DFT results

Compound, Theory, Remark, log10 of the high-pressure-limit rate constant in s⁻¹ at 200 °C, log10 of the high-pressure-limit rate constant in s⁻¹ at 300 °C, log10 of the high-pressure-limit rate constant in s⁻¹ at 400 °C
gas-phase reaction BiEt3 → BiHEt2 + C2H4, transition-state theory on ωB97M(2)//PBE0-D3(BJ), not checked against measurements, -12.7, -8.0, -4.7
gas-phase reaction B(iPr)3 → BH(iPr)2 + propene, transition-state theory on CCSD(T)//PBE0-D3(BJ), not checked against measurements, -2.1, 0.5, 2.4
gas-phase reaction Ge(NEt2)2 → Ge(NHEt)(NEt2) + C2H4, transition-state theory on CCSD(T)//PBE0-D3(BJ), not checked against measurements, -16.2, -11.0, -7.4
gas-phase reaction W(OiPr)6 → WH(OiPr)5 + Me2CO, transition-state theory on PBE0-D3(BJ), not checked against measurements, -10.1, -5.9, -2.9
gas-phase reaction BH2(iPr) → BH3 + propene, transition-state theory on r²SCAN-D4//PBE0-D3(BJ), not checked against measurements; the saddle lies below the separated products, 3.1, 5.6, 7.4
the gas-phase reaction SiH3(tBu) → SiH2 + isobutane, transition-state theory on ωB97M-V//PBE0-D3(BJ), not checked against measurements, -18.4, -12.7, -8.8
gas-phase reaction Si(NMe2)3(NEtMe) → SiH(NMe2)3 + MeN=CHMe, transition-state theory on ωB97M-V//PBE0-D3(BJ), not checked against measurements, -22.1, -16.0, -11.7
the gas-phase reaction MoHBr4 → MoBr3 + HBr, transition-state theory on ωB97M-V//PBE0-D3(BJ), "not checked against measurements; unsure, as CCSD(T) disagrees; spin-contaminated; the products need a change of spin", 4.6, 6.3, 7.4
gas-phase reaction Hf(NHMe)4 → HfH(NHMe)3 + HN=CH2, transition-state theory on PBE0-D3(BJ), not checked against measurements; the saddle lies below the separated products, -7.6, -4.1, -1.6
the gas-phase reaction SbH2(OH) → SbH + H2O, transition-state theory on ωB97M(2)//PBE0-D3(BJ), not checked against measurements; the products need a change of spin, -9.4, -5.4, -2.6
gas-phase reaction Ga(OEt)3 → Ga(OH)(OEt)2 + C2H4, transition-state theory on PBE0-D3(BJ), not checked against measurements, -14.0, -9.0, -5.5
gas-phase reaction BiH2(NEt2) → BiH2(NHEt) + C2H4, transition-state theory on ωB97M(2)//PBE0-D3(BJ), not checked against measurements, -14.2, -9.4, -6.0
gas-phase reaction TaF4(NiPr2) → TaF4(NHiPr) + propene, transition-state theory on ωB97M(2)//PBE0-D3(BJ), not checked against measurements, -13.4, -8.6, -5.3
gas-phase reaction Hf(NMe2)3(NEtMe) → Hf(NHMe)(NMe2)3 + C2H4, transition-state theory on PBE0-D3(BJ), not checked against measurements, -16.9, -11.7, -7.9
gas-phase reaction BH2(OiPr) → BH + iPrOH, transition-state theory on r²SCAN-D4//PBE0-D3(BJ), not checked against measurements; the saddle lies below the separated products; the program warned about an electronic state, -39.5, -29.5, -22.4
gas-phase reaction SeH(OEt) → Se + EtOH, transition-state theory on ωB97M(2)//PBE0-D3(BJ), not checked against measurements; the products need a change of spin, -5.6, -2.3, 0.0